Simulation summary

4H-carborundum in P6_3mc, #186, Pt(i) center, 4H polytype, charge +1, spin 1/2, about C1 symmetry, nucleus: C with 4 Si at 1.84 to 2.04 Å and 1 Pt at 2.18 Å, 3.38 Å from the atom with the most spin
functional: HSE06
smallest-magnitude principal component of the carbon-13 HFC tensor: -2.65 MHz
A(¹³C) principal value (second largest in magnitude): -3.23 MHz
A(¹³C) principal value (largest in magnitude): 13.0 MHz
core polarisation term of the ¹³C isotropic HFCC: -5.69 MHz

carbon in Fd-3m, #227, Be(C)-V(C), charge +1, spin 1/2, about Cs symmetry, nucleus: C with 3 C at 1.50 to 1.51 Å and 1 Be at 2.03 Å, with the most spin
functional: HSE06
remark: may not be the lowest state of this charge
smallest-magnitude principal component of the carbon-13 HFC tensor: 45.1 MHz
A(¹³C) principal value (second largest in magnitude): 46.2 MHz
A(¹³C) principal value (largest in magnitude): 136 MHz
core polarisation term of the ¹³C isotropic HFCC: -33.8 MHz